Calculated properties

bare (111)-oriented iridium surface, surface Ir atom (bonded to 9 Ir, and to Mo of the adsorbate; 0.1 Å above the adsorbate-free surface's top heavy atom) beside intact adsorbed MoO2Cl2, surface concentration Γ = 0.98 nm⁻² by r2SCAN ΔSCF on r2SCAN+rVV10 geometries (remark: its lab check passed, but had no case like this; partly dissociated, with a bond stretched by over 18%; at best metastable, as a reacted form is lower) -> core-level Ir 4f7/2 binding energy (from the Fermi level, calibrated to one measured line) 60.54 eV, core-level Ir 4f7/2 binding-energy shift (relative to the substrate's own line) -0.27 eV, initial-state part of the Ir 4f7/2 shift (relative to the substrate's own line) -0.45 eV, final-state (screening) part of the Ir 4f7/2 shift (relative to the substrate's own line) 0.18 eV